formula  space group  case  method  remark  defect formation energy [eV]
L12-ordered Fe$_3$Pt  -  neutral Pt vacancy, Pt-rich  DFT (r2SCAN)  -  3.0
orthorhombic Hf$_3$Ni$_4$Ge$_4$  Immm  neutral Hf vacancy, site 2a at 0 0 0, Hf-rich  DFT (r2SCAN)  -  2.3
Ni7PdSi8  P-1  neutral Si vacancy, site 2i at 0.21 0.62 0.13, Si-rich  DFT (r2SCAN)  -  1.2
Y2ZnSe4  Fd-3m  neutral Y vacancy, Y-rich  r²SCAN+rVV10  -  8.5
CsCl-type CoSi  -  neutral Co vacancy, Co-rich  DFT (r2SCAN)  -  0.5
BiInO2  P63/mmc  neutral Bi vacancy, Bi-rich  DFT (r2SCAN)  -  0.4
Co5Ir3  C2/c  neutral Co vacancy, site 8f at 0.25 0.04 0.74, Co-rich  DFT (r2SCAN)  -  1.8
D022 VPd$_3$  -  neutral Pd vacancy, site 2b at 0 0 0.5, Pd-rich  DFT (r2SCAN)  -  1.5
SrGe(PO4)2  C2/m  neutral P vacancy, P-rich  DFT (r2SCAN)  -  12.7
YMgIn  P-62m  neutral Y vacancy, Y-rich  DFT (r2SCAN)  -  2.9
La3Mn4Sn4  Immm  neutral Mn vacancy, Mn-rich  DFT (r2SCAN)  -  0.4
hexagonal Nb$_4$GaC$_2$P  P$\bar{6}$m2  neutral Ga vacancy, Ga-rich  DFT (r2SCAN)  -  2.2
tetragonal Sr$_4$Bi$_2$O  I4mm  neutral O vacancy, O-rich  r²SCAN+rVV10  -  6.5
tetragonal SrPd$_2$P$_2$  I4/mmm  neutral Pd vacancy, Pd-rich  DFT (r2SCAN)  -  0.8
trigonal BaZnO$_2$  P3$_1$21  neutral Zn vacancy, Zn-rich  DFT (r2SCAN)  -  5.2
Heusler Pd$_2$TiSn  -  neutral Sn vacancy, Sn-rich  DFT (r2SCAN)  Another defect let the crystal relax to a form that is 5 meV per atom lower, so the crystal may be unstable, though in a metal so small a gain may come from the sampling of k-points  1.2